Calculated properties

r²SCAN molecular dynamics gives a PKA on the N sublattice of silicon nitride (Si3N4) (beta-Si3N4 lattice, 182 atoms, 0 K, site with 3 Si nearest neighbours and on no triad axis, [-0.03 -0.1 0.13 1] knock-on at 60° to an outgoing bond vector, extrapolating to pass 0.3 Å from a Si site after 3.4 Å, single run at recoil energy 56.3 eV) a number of vacant N sites left of 1, a number of vacant Si sites left of 0.00, a number of atoms left out of place (interstitial, shifted or on another element's site) of 1, a number of atoms that took a like atom's site of 0.00 and a final distance of the struck atom from its site of 3.4 Å.